Calculated properties

[r2SCAN+rVV10] GeSe in the amorphous state, reaction Ge-Se + H2O → Ge-OH + H-Se of one molecule with one Ge-Se bond, at one 2.37 Å bond picked as typical, with the attacked Ge bonded to 2 Se and 2 Ge, and the leaving Se to 2 Ge at an angle of 107° to the bond, with the molecule beside it, before it reacts (remark: a learned potential made the glass; other bonds change too): d(Ge–Se) between the attacked and leaving atoms = 2.37 angstrom, Ge–O_mol distance at the attacked Ge = 4.75 angstrom, distance between the O of the molecule and the transferred H = 0.99 angstrom, leaving Se–transferred H separation = 3.02 angstrom